{"compound": "Li2SnGeSe3S", "space_group": "Cm", "system": "+0.8% biaxial strain in the (100) plane", "method": "PBE0", "computed E_gap [eV]": 2.91}
{"compound": "InCuY2", "space_group": "Fm-3m", "method": "rSCAN", "average DOS within approximately ±0.2 eV of the Fermi level [states/eV per atom]": 0.662, "Fermi-surface average of vF [10⁵ m/s]": 2.992}
{"compound": "PtBa3O4", "space_group": "I4/mmm", "method": "HISS", "computed E_gap [eV]": 3.51}
{"compound": "ZnMnSr2O2Se2", "space_group": "Cm", "system": "on the lattice of Sr2MnZnO2S2", "method": "r2SCAN meta-GGA", "highest phonon frequency at q = 0 for the cell used in the calculation [1/cm]": 643.6, "maximum local spin moment [μ_B]": 3.828}
{"compound": "antiperovskite ZnCu3N", "method": "SevenNet-0 (machine-learned potential)", "atomic volume [A^3/atom]": 11.7}
{"compound": "Pb4SnS3Se2", "space_group": "Imm2", "system": "-1% biaxial strain in the (100) plane", "method": "HSE12s+SOC", "computed min. direct gap [eV]": 0.206, "total energy per atom referenced to zero strain [meV per atom]": -0.712, "avg. in-plane stress (+ = tension) [GPa]": -0.843}
{"compound": "zinc-blende HgS", "method": "PET-OMat-S+D3(BJ) (machine-learned potential)", "direction-averaged lattice contribution to the thermal conductivity at 300 K [W m-1 K-1]": 1.407, "average κL at 300 K (isotopically pure) [W m-1 K-1]": 1.410}
{"compound": "PdCoTi4", "space_group": "P4/mmm", "method": "MACE-MPA-0 (machine-learned potential)", "K0 [GPa]": 158}
{"compound": "Al3PSb2", "space_group": "I-4m2", "system": "-4.5% biaxial strain in the (001) plane", "method": "r2SCAN meta-GGA", "lattice strain Δd/d0 of the (001) planes [%]": 4.190}
{"compound": "BeAu2GeO4", "space_group": "I-4", "method": "r²SCAN+D3(BJ)-ATM", "atomic volume [A^3/atom]": 11.9}
{"compound": "ZnCd3Te3Se", "space_group": "R3m", "method": "r²SCAN+D3(BJ)", "me* [m_0]": 0.10}
{"compound": "Ni2Co", "space_group": "I4/mmm", "system": "+0.5% biaxial strain in the (001) plane", "method": "mBEEF", "average DOS within approximately ±0.2 eV of the Fermi level [states/eV per atom]": 0.742, "Fermi-surface average of vF [10⁵ m/s]": 4.023, "degree of spin polarisation around EF [%]": -59.34, "maximum local spin moment [μ_B]": 1.920, "total energy per atom referenced to zero strain [meV per atom]": 0.656, "avg. in-plane stress (+ = tension) [GPa]": 1.632}
{"compound": "VGe2", "space_group": "Fddd", "method": "HSE06 hybrid DFT", "min. optical phonon freq. at Γ (imag. as negative) [1/cm]": 107.2}
{"compound": "PtAl3Mo2W2", "space_group": "Cmm2", "system": "on the lattice of W2Mo2Ir3Pt", "method": "OFR2", "average DOS within approximately ±0.2 eV of the Fermi level [states/eV per atom]": 0.567}
{"compound": "LaFe2In2B", "space_group": "P4/mmm", "method": "DFT (PBEsol)", "average DOS within approximately ±0.2 eV of the Fermi level [states/eV per atom]": 0.721, "Hill-averaged shear modulus GH [GPa]": 84.68, "Hill-averaged Young's modulus [GPa]": 207.2, "elastic stiffness constant C11 [GPa]": 266.6, "elastic stiffness constant C12 [GPa]": 66.01, "elastic stiffness constant C13 [GPa]": 71.66}
{"compound": "IrGe", "space_group": "R-3m", "method": "DFT (PBEsol)", "min. optical phonon freq. at Γ (imag. as negative) [1/cm]": 102.1}
{"compound": "YLiS2", "space_group": "I-42d", "method": "HISS", "computed E_gap [eV]": 4.35}
{"compound": "Y2SSeH2", "space_group": "P-3m1", "method": "MACE-MPA-0+D3(BJ) (machine-learned potential)", "atomic volume [A^3/atom]": 15.7}
{"compound": "Fe3CrV4", "space_group": "C2", "method": "DFT-LDA", "remark": "doubtful: it includes the strain energy of another functional's geometry", "enthalpy of mixing ΔH_mix from the Imma end members VCr and VFe [meV per atom]": -90.44}
{"compound": "Al2AsBi", "space_group": "R3m", "method": "HSE06 hybrid DFT", "computed E_gap [eV]": 0.38}
{"compound": "OsYNaH6", "space_group": "F-43m", "system": "at 12 GPa", "method": "r2SCAN meta-GGA", "a [angstrom]": 6.737, "mass density [g/cm3]": 6.694, "average distance from each atom to its closest neighbor [angstrom]": 1.848, "d_min(Os–first shell) [angstrom]": 1.696, "maximum distance from Os to its first-shell neighbors [angstrom]": 1.696, "relative volume change [%]": -11.94}
{"compound": "Ag5MgSr", "space_group": "I-4m2", "system": "+1.5% uniaxial strain along [001]", "method": "PET-OMAD-S (machine-learned potential)", "min. optical phonon freq. at Γ (imag. as negative) [1/cm]": 63.88}
{"compound": "Na2ZnGeSeS3", "space_group": "Cm", "system": "on the lattice of Na2ZnSnSeS3", "method": "r2SCAN meta-GGA", "min. optical phonon freq. at Γ (imag. as negative) [1/cm]": 73.81, "⟨ε∞⟩": 4.346, "long-wavelength refractive index n∞ averaged over polarisation directions": 2.085}
{"compound": "ZrGeSb", "space_group": "P4/nmm", "system": "+2% uniaxial strain along [001], other dimensions held", "method": "HSE06 hybrid DFT", "average DOS within approximately ±0.2 eV of the Fermi level [states/eV per atom]": 0.290, "total energy per atom referenced to zero strain [meV per atom]": 5.475, "uniaxial normal stress (compression negative) [GPa]": 4.233}
{"compound": "CaBiSbTiO6", "space_group": "R3", "method": "r2SCAN meta-GGA", "remark": "doubtful: two programs disagree under PBEsol", "hole eff. mass (directional harmonic avg.) [m_0]": 4.842}
{"compound": "ordered HgBr1.25Cl0.25I0.5", "space_group": "Fmm2", "method": "evGW0@r²SCAN", "computed E_gap [eV]": 2.62}
{"compound": "Fr6H2BrCl3", "space_group": "Cm", "method": "HISS", "atomic volume [A^3/atom]": 42.7}
{"compound": "Li2NaO3", "space_group": "R32", "method": "r2SCAN meta-GGA", "mass density [g/cm3]": 2.329, "average distance from each atom to its closest neighbor [angstrom]": 1.802, "a [angstrom]": 5.906, "cell parameter along the c axis [angstrom]": 12.02, "average distance from Li to its 6 nearest neighbors [angstrom]": 2.235, "average distance from Na to its 6 nearest neighbors [angstrom]": 2.210}
{"compound": "InAl2Co3Ir3Sc3", "space_group": "Imm2", "method": "HSE06 hybrid DFT", "atomic volume [A^3/atom]": 14.6}
{"compound": "CrRb2F5", "space_group": "P4/mmm", "system": "+3% biaxial strain in the (001) plane", "method": "r²SCAN+rVV10", "maximum local spin moment [μ_B]": 2.529}
{"compound": "AlSc4CuTe8", "space_group": "P-42m", "method": "r2SCAN meta-GGA", "min. optical phonon freq. at Γ (imag. as negative) [1/cm]": 22.09}
{"compound": "TiAg3NaSe4", "space_group": "P-43m", "method": "DFT-LDA", "me* [m_0]": 0.54}